First-principles data

tetragonal (P42/nmc) HfO2 with Ti on 12.5% of the cation sites (clamped to the polar phase's (001) plane at +2% biaxial strain, in its own lowest orientation, one quasi-random Hf28Ti4O64 cell) was studied in GGA-PBEsol (remark: not checked against measurements; the tetragonal cell is distorted, and is tetragonal only on average), where its mean optical permittivity equals 5.22.
An O atom (bonded to 4 In at 2.16 to 2.22 Å) in a-InZnO (In:Zn = 1:1) (sample 1, generated by quenching, no defect introduced) was studied in r2SCAN meta-GGA (remark: such values missed their lab check; a learned potential made the glass), where its quadrupole coupling C_Q of ¹⁷O equals -0.88 MHz and its field-gradient asymmetry η equals 0.85.
Within HISS, a near-interface C dangling bond with three Si back-bonds at Al2O3/4H-SiC(0001) (1.0 Å into the 4H-SiC from interface 2, the C face, (000-1), of 4H-SiC against Al2O3, total charge +1, reaction: among the atoms of C-H + H in a bond of the channel, a step that breaks C-Si, C-H and Si-H and forms C-H, C-Si and O-Al) (remark: one path at one site in one model; the same calculation in HSE06 missed its lab check) is found to have a reaction energy (final less initial state) of 0.52 eV.
Within LAK with a full core hole on r2SCAN geometries, an O atom (neighbours Zn at 1.85 Å (which has 4 O), Zn at 1.96 Å (4 O), In at 2.04 Å (5 O)) in amorphous InGaZnO4 of low density (5.24 g/cm³) (defect-free, quenched sample 4, 1 eV broadening, energy scale calibrated to ZnO's measured peak) (remark: such values missed their lab check; a learned potential made the glass) is found to have an onset of the O K-edge absorption (where the cross-section reaches 0.25 Mb) of 531.17 eV, a centroid of the O K-edge absorption (over 528 to 548 eV) of 538.77 eV, a peak energy of the O K-edge absorption (1st of 2 peaks) of 534.5 eV and a peak energy of the O K-edge absorption (2nd of 2 peaks) of 543.5 eV.
Within LAK with a full core hole on r2SCAN geometries, an O atom (neighbours Zn at 1.94 Å (which has 4 O), Ga at 1.98 Å (5 O), Ga at 2.00 Å (5 O), In at 2.36 Å (6 O)) in amorphous InGaZnO_x (In/Ga/Zn molar ratio 2/2/1) (defect-free quenched configuration #4, spectral broadening 1 eV, measured ZnO peak used as the energy calibration standard) (remark: such values missed their lab check; a learned potential made the glass) is found to have an onset of the O K-edge absorption (where the cross-section reaches 0.25 Mb) of 532.76 eV, a centroid of the O K-edge absorption (over 528 to 548 eV) of 538.41 eV and a peak energy of the O K-edge absorption (the only peak) of 534.8 eV.
SiICH2CHCH2* on Co/Si-terminated CoSi(100) was studied in rev-vdW-DF2, where its shortest bond from adsorbate C to surface Co equals 2.09 Å, its shortest bond from adsorbate Si to surface Co equals 2.23 Å, its shortest bond from adsorbate Si to surface Si equals 2.63 Å, its shortest bond from adsorbate I to surface Co equals 2.64 Å, its shortest bond from adsorbate I to surface Si equals 3.11 Å and its longest C-C bond length within the adsorbate equals 1.50 Å.
SrTiO3 (perovskite, 4 f.u. cell, 1 Hf in place of Ti) (-2% biaxially strained (110) layer, P1 symmetry, pseudocubic setting with a ≤ b, single domain, fixed cell at 0 K) was studied in DFT-LDA (remark: the same calculation in r2SCAN+rVV10 missed its lab check; for one orientation of the dopants; seems to include a switch that may be irreversible; the cell is polar, so this may be a frozen ferroelectric's response; r2SCAN+rVV10 missed a lab check of how strain shifts anatase's soft mode; omits the quantum motion that keeps real SrTiO3 non-polar), where its polarization induced by 1 MV/cm (normal to the film, in the softer sense) equals 25.70 μC/cm² and its energy density stored at 1 MV/cm (normal to the film, in the softer sense) equals 2.95 J/cm³.
Within transition-state theory on rev-vdW-DF2//r2SCAN+rVV10, the reaction NMe3 → C3H8N* + H* (by C-H scission; NMe3 = trimethylamine) on clean (110) facet of W (supercell area 1.13 nm², p_gas = 10 Pa) (remark: this method missed its lab check on sticking probabilities) is found to have a Arrhenius activation energy of the reaction from the adsorbed state (250 °C) of 0.42 eV, a log10 of the rate constant of the reaction from the adsorbed state in s⁻¹ (250 °C) of 8.4, a log10 of the reverse rate constant in s⁻¹ (250 °C) of -0.3 and a log10 of the reaction probability per collision (250 °C) of 0.0.
Within CCSD(T)//ωB97X-D3(BJ), the gas-phase dissociative ionization e⁻ + AlMeF2 → AlF2 + CH3⁺ + 2 e⁻ (remark: not checked against measurements) is found to have a thermochemical threshold energy at 0 K of 13.43 eV.
Within r2SCAN-D4//PBE0-D3(BJ), the gas-phase reaction NbMeF4 → NbF4 + Me (remark: not checked against measurements) is found to have a bond dissociation enthalpy at 298 K of 229.8 kJ/mol.
A vacancy of Ge next to a vacancy of Si in zinc-blende SiGe (F-43m) (an ordered alloy, charge -3, spin 1/2, about C1 symmetry, nucleus: Ge with 3 Si at 2.42 to 2.45 Å, 3.41 Å from the atom with the most spin) was studied in r2SCAN on HSE06 geometries (remark: sensitive to the k-mesh; the isotropic part lacks core polarization), where its isotropic ⁷³Ge hyperfine coupling a equals -112 MHz and its axial ⁷³Ge hyperfine coupling b (A∥ = a + 2b) equals -5.31 MHz.
a Si-centred dangling bond with mixed Si₂Ge back-bonding in HfO2/SiO2/Si0.5Ge0.5(001) strained to Si (0.6 Å into the Si0.5Ge0.5 from interface 4, the lower (001) face of Si0.5Ge0.5 against SiO2, total charge 0, reaction: Si• + H2 → Si-H + H) was studied in HSE06 hybrid DFT (remark: one path at one site in one model; the released atom ends up bonded, not free; more than one step, with one saddle converged; this method missed its lab check), where its energy of the transition state relative to the neutral dangling bond alone and H2 in the gas equals 1.36 eV.
SiH4* → SiH3* + H* on Mo(110) precovered with 2.9 (CH3)3CN/nm² (periodic surface cell of 1.75 square nanometres) was studied in r2SCAN+rVV10//rev-vdW-DF2 (remark: the same calculation in rev-vdW-DF2 missed its lab check on clean surfaces' barriers; an adsorbed state may be short-lived), where its reverse activation barrier from the separately adsorbed products equals 0.64 eV.
the neon–gallium neutral-atom pair in isolation (state: lowest found, energy reference: free atoms) was studied in scalar-relativistic ωB97M-V (remark: not checked against measurements), where its interaction energy (2.8 Å apart) equals 0.032 eV.
the gas-phase reaction AgCl(PH3) → AgCl + PH3 was studied in PBE0-D3(BJ) (remark: not checked against measurements), where its bond dissociation enthalpy at 298 K equals 134.6 kJ/mol and its reaction entropy at 298 K and 1 bar equals 140 J/(mol K).
Within r2SCAN meta-GGA, a H interstitial in hexagonal lanthanum(III) oxide (P-3m1) (μ_tot(q = +1) = 0 μB, μ_tot(q = 0) = 1 μB) (remark: one charge is never the lowest (negative U); the host also self-traps holes; such energies were too low in their lab check) is found to have a vertical emission energy if radiative (hole capture at charge 0) of 3.14 eV.
Within r2SCAN+rVV10, a free-standing (110) slab of monoclinic (P21/c) ZrO2 with 16 cation layers (pristine surface) (remark: not checked against measurements) is found to have a mean cation Bader charge in cation layer 7 (counted from the surface, mean of both faces) of 2.67 e and a mean cation Bader charge in cation layer 8 (counted from the surface, mean of both faces) of 2.67 e.
Within PBE0-D3(BJ), the gas-phase reaction WO2F2 → WO2F + F is found to have a bond dissociation enthalpy at 298 K of 572.8 kJ/mol and a reaction entropy at 298 K and 1 bar of 154 J/(mol K).
Within B3LYP-D4/C-PCM, the aqueous cleavage of the Si-O bond of Si(OH)3-OAs(OH)2 (a cluster model of arsenic-doped oxide) by OH⁻ (3 further explicit waters, etchant at 1 mol/L, associative path) (remark: this method missed its lab check) is found to have a Gibbs energy rise at 25 °C (between the two points that set ωB97M-V's barrier) of 61.9 kJ/mol.
SiFI2 adsorbed on Ru/Si-terminated CsCl-type RuSi(110) was studied in rev-vdW-DF2 (remark: this method missed its lab check), where its formation energy (against HF(g), SiH4(g), HI(g) and H2(g)) equals -4.75 eV.
Within LDA on r2SCAN+rVV10 geometries, ferroelectric orthorhombic (Pca2_1) Hf0.5Zr0.5O2(001) sandwiched between short-circuited Cu(001) electrodes (idealized single-domain stack with sharp interfaces, ordered alloy film of 8 cation planes, its in-plane lattice imposed on cubic close-packed Cu, polarization taken as the change from cubic fluorite) (remark: the same calculation in HSE06 missed its lab check) is found to have an electron barrier (interface that the polarization points away from) of 1.59 eV, an electron barrier (interface that the polarization points toward) of 1.63 eV, a hole barrier (interface that the polarization points away from) of 2.39 eV and a hole barrier (interface that the polarization points toward) of 2.35 eV.
Mo-substituted orthorhombic Pca2_1 ZrO2 (Mo on 6.25% of cation sites) compensated by vacancies on 3.12% of cation sites (unstressed, disorder represented by a single Zr29Mo2O64 quasirandom cell) was studied in HSE06 hybrid DFT (remark: not checked against measurements), where its lattice constant a equals 5.314 Å, its lattice constant b equals 5.044 Å and its lattice constant c equals 5.081 Å.
Within r2SCAN ΔSCF on r2SCAN+rVV10 geometries, a C atom (bonded to 3 H and Al) of intact adsorbed AlMe2Cl on bare RuAl(110) (coverage 1.00 per nm²) (remark: not checked against measurements; at best metastable, as a reacted form is lower) is found to have a core-level C 1s binding-energy shift (relative to C bonded to 3 H and Al in gaseous AlMe2Cl, after adding the adsorbate-free surface's work function) of -2.12 eV, an initial-state part of the C 1s shift (relative to C bonded to 3 H and Al in gaseous AlMe2Cl, after adding the adsorbate-free surface's work function) of -0.11 eV and a final-state (screening) part of the C 1s shift (relative to C bonded to 3 H and Al in gaseous AlMe2Cl, after adding the adsorbate-free surface's work function) of -2.01 eV.
Within r2SCAN+rVV10, an O atom (in C9H9O3Ru; bonded to C) of the adsorbed product of the step Ru(dmbd)(CO)3 → C9H9O3Ru* + H* (Ru(dmbd)(CO)3 dissociates at a C-H bond of one of the diene's methyls; dmbd = 2,3-dimethylbutadiene) on (0001) face of ruthenium with 25% of its hcp hollows filled by oxygen in a 2×2 superstructure (surface coverage 0.99 nm⁻²) (remark: the product may have lower forms) is found to have a bond length O-C of 1.14 Å and a height above the adsorbate-free surface's top heavy atom of 3.3 Å.